Q: What does r2SCAN with semicore states give for an O atom (bonded to 2 In and 1 Zn at 1.96 to 2.12 Å) in amorphous In-Ga-Zn-O (In:Ga:Zn = 1:3:2) (pristine structure from quench run 7) (remark: such values missed their lab check; a learned potential made the glass)?
A: The C_Q (e²qQ/h) of ¹⁷O is 6.16 MHz.